| Formula | System | Theory | Remark | Core-electron binding energy shift ΔCEBE of Zn 2p from the Zn mean in the defect-free film [eV] |
|---|---|---|---|---|
| amorphous InGaZnO4 of low density (4.75 g/cm³) | Zn atom (neighbours O at 1.94, 1.96, 2.00 and 2.21 Å; nearest metal Ga at 3.08 Å; 2.61 Å from the defect) at interstitial H (charge +1; as a hydroxyl; nearest metals Zn at 2.6 Å, In at 2.6 Å, In at 2.7 Å, Ga at 3.3 Å and Ga at 3.6 Å) | r2SCAN ΔSCF | not checked against measurements; a learned potential made the glass; includes a lasting rearrangement of the glass; without the cell's charged background, about 0.2 eV higher per unit of positive charge | 0.40 |